{"formula": "the aqueous oxidation of the Si-H bond of Si(SiH3)F2-H (a cluster model of silicon) by H2SO5", "case": "3 further explicit waters, etchant at 1 mol/L, its parts already together, multistep oxidation", "xc": "ωB97M-V/SMD//B3LYP-D4", "remark": "this method missed its lab check; in ωB97M-V/SMD it lies below a neighboring minimum, so is no barrier from that side", "Gibbs free energy of the first transition state (Si-O bond formation and H transfer) relative to the separated reactants at 25 °C [kJ mol⁻¹]": 54.1}
{"formula": "the aqueous cleavage of the Sc-N bond of Sc(OH)2(H2O)-NHSc(OH)2(H2O) (a cluster model of ScN) by HF with H3O⁺", "case": "3 further explicit waters, etchant at 1 mol/L, its parts already together, a path on which the metal first binds the new group", "xc": "ωB97M-V/SMD//B3LYP-D4", "remark": "this method missed its lab check; includes the metal's uptake of water; the metal may hold too few waters; forms with a further bridge, which can be much lower, were left out", "ΔG‡(TS1) vs. separated reactants (Sc–F formation, 25 °C) [kJ mol⁻¹]": -144.2, "ΔG(INT) relative to isolated reactants (bond unbroken, new metal-bound group other than H₂O, T = 25 °C) [kJ mol⁻¹]": -206.4, "G_rel of transition state 2 (H transfer and Sc–N bond rupture, 25 °C, zero at the isolated reactants) [kJ mol⁻¹]": -152.5, "Gibbs energy ΔG of the post-reactive complex relative to the reactants at infinite separation (25 °C) [kJ mol⁻¹]": -273.0}
{"formula": "aqueous Ga-As scission with OH⁻ as the etching species (GaCl2(H2O)-AsH2 cluster for GaAs)", "case": "3 additional explicit water molecules, 1 M etchant, hydrolysis", "xc": "PBE0-D3(BJ)/SMD//B3LYP-D4", "remark": "this method missed its lab check; includes the metal's uptake of water; the metal may hold too few waters", "free energy of TS1 (forming Ga-O, breaking Ga-As) relative to isolated reactants at 25 °C [kJ mol⁻¹]": 45.0, "ΔG(INT) relative to reactants at infinite separation, bond broken, no new group other than water on the metal, 25 °C [kJ mol⁻¹]": 24.7}
{"formula": "NH3-mediated Mo–O bond scission in the MoO3 model cluster MoO2(OH)-OMoO2OH in water", "case": "explicit solvation by 3 further H2O, 1 mol dm⁻³ etchant, mechanism in which the metal first coordinates the new ligand", "xc": "r2SCAN-D4/SMD//B3LYP-D4", "remark": "this method missed its lab check; includes the metal's uptake of water; the metal may hold too few waters; forms with a further bridge, which can be much lower, were left out", "Gibbs free energy of the first transition state (Mo-N bond formation and H transfer) relative to the separated reactants at 25 °C [kJ mol⁻¹]": 6.4, "ΔG(INT) relative to isolated reactants (bond unbroken, new metal-bound group other than H₂O, T = 25 °C) [kJ mol⁻¹]": -42.0, "Gibbs energy ΔG of the post-reactive complex relative to the reactants at infinite separation (25 °C) [kJ mol⁻¹]": -19.2}
{"formula": "Si-Si bond oxidation of SiH3-SiH3 (silicon cluster model) by H2O2 in aqueous solution", "case": "explicit solvation by 4 extra waters, 1 molar etchant, oxidation in more than one elementary step", "xc": "DLPNO-CCSD(T)/CBS//B3LYP-D4 plus ωB97M-V/SMD solvation", "remark": "this method missed its lab check; in ωB97M-V/SMD it lies below a neighboring minimum, so is no barrier from that side", "Gibbs free energy of the first transition state (Si-O bond formation and 2 H transfers) relative to the separated reactants at 25 °C [kJ mol⁻¹]": 103.2}
{"formula": "the aqueous cleavage of the In-N bond of In(OH)F(H2O)-NHIn(OH)2(H2O) (a cluster model of InN) by HCl", "case": "3 further explicit waters, etchant at 1 mol/L, its parts already together, a path on which the metal first binds the new group", "xc": "PBE0-D3(BJ)/SMD//B3LYP-D4", "remark": "this method missed its lab check; the vibrations don't confirm a saddle; includes the metal's uptake of water; the metal may hold too few waters; forms with a further bridge, which can be much lower, were left out", "ΔG‡(TS1) vs. separated reactants (In–Cl formation, 25 °C) [kJ mol⁻¹]": -50.4}
{"formula": "acid hydrolysis of the Si–Si bond in the silicon cluster model Si(SiH3)2F-SiH3 by H3O⁺ in aqueous solution", "case": "3 additional explicit H₂O, etchant at 1 mol L⁻¹, associative reaction path", "xc": "ωB97M-V/C-PCM//B3LYP-D4", "remark": "this method missed its lab check; no saddle was found, so a constrained structure stands in for it; probably too high, as the hydronium must stay beside the bond", "ΔG‡(TS1) vs. separated reactants (Si–O formation, 25 °C) [kJ mol⁻¹]": 123.6}
{"formula": "the aqueous cleavage of the Si-C bond of SiF3-C6H5 (a cluster model of a low-k film, as made or after a plasma) by F⁻", "case": "3 further explicit waters, etchant at 1 mol/L, associative path", "xc": "PBE0-D3(BJ)/SMD//B3LYP-D4", "remark": "this method missed its lab check; no saddle was found, so a constrained structure stands in for it", "ΔG‡(TS1) vs. separated reactants (Si–F formation, 25 °C) [kJ mol⁻¹]": 32.9}
{"formula": "reaction of aqueous OH⁻ and N(CH3)4⁺ with Si(SiH3)(OH)2-H that breaks its Si-H bond (a cluster representing silicon)", "case": "3 more waters included explicitly, 1 mol dm⁻³ etchant with its components already associated, proceeds associatively", "xc": "ωB97M-V/C-PCM//B3LYP-D4", "remark": "this method missed its lab check; no saddle was found, so a constrained structure stands in for it", "ΔG‡(TS1) vs. separated reactants (Si–O formation, 25 °C) [kJ mol⁻¹]": 13.9}
{"formula": "Ge–O scission by OH⁻(aq) in the Ge(OH)2F-OSiH3 cluster representing the oxide of SiGe", "case": "3 additional explicit H₂O, etchant at 1 mol L⁻¹, associative reaction path", "xc": "ωB97M-V/C-PCM//B3LYP-D4", "remark": "this method missed its lab check; no saddle was found, so a constrained structure stands in for it; in ωB97M-V/SMD it lies below a neighboring minimum, so is no barrier from that side", "ΔG‡(TS1) vs. separated reactants (Ge–O formation, 25 °C) [kJ mol⁻¹]": -14.5}
{"formula": "the aqueous cleavage of the Si-O bond of Si(CH2OH)(OH)2-OSiH3 (a cluster model of a low-k film or a silane's monolayer) by water (helped by H3PO4)", "case": "3 further explicit waters, etchant at 1 mol/L, associative path", "xc": "ωB97M-V/C-PCM//B3LYP-D4", "remark": "this method missed its lab check; in ωB97M-V/SMD it lies below a neighboring minimum, so is no barrier from that side; a structure keeps a stray imaginary mode", "Gibbs free energy of the first transition state (Si-O bond formation and H transfer) relative to the separated reactants at 25 °C [kJ mol⁻¹]": 75.6}